DFT results

Formula & Functional & Polycrystalline shear modulus G [GPa] & Young's modulus (isotropic average) [GPa] & Effective isotropic Poisson ratio & C11 [GPa] & C12 [GPa] & C13 [GPa] & expt. \\
\hline
L12 Zr₃Al & r2SCANh & 63.2 & 158 & 0.247 & 163 & 74.6 & 74.6 & Young's modulus = 135 GPa (L1_2) \\